Computed values

At the DFT (r2SCAN) level, filled skutterudite BaOs4As12 shows a formation energy from the elements of -0.37 eV atom⁻¹.

According to DFT (r2SCAN), Cs2NaInCl6 (Fm-3m) has a cell volume per atom of 29.6 Å³ per atom.

According to DFT (r2SCAN), Pb2ThGe2O8 (P3) has a formation energy from the elements of -2.15 eV atom⁻¹.

At the DFT (r2SCAN) level, tetragonal Co9In2Ga8 intermetallic (No. 139) shows a formation energy from the elements of -0.11 eV atom⁻¹.

According to r2SCAN+rVV10, monoclinic calcium chromium ruthenium oxide Ca2CrRuO6 (No. 14) has a crystal density of 5.02 g/cm3, a decomposition energy (negative if stable) of -55 meV per atom and an E_coh per atom of 5.69 eV atom⁻¹.

At the r2SCAN+U level, CoB2O4 (I-42d) shows a largest atomic magnetic moment of 2.49 Bohr magnetons, a volume magnetization μ_0M of 0.00 T and an energy advantage of parallel spin alignment over the best alternative arrangement of -1 meV per magnetic atom.

According to r2SCAN+U, orthorhombic NaFe2(PO4)2 (No. 51) has a cell volume per atom of 11.1 Å³ per atom.

At the r2SCAN+rVV10 level, monoclinic Pb2HgO2Br2 (No. 12) shows a formation energy from the elements of -1.06 eV atom⁻¹.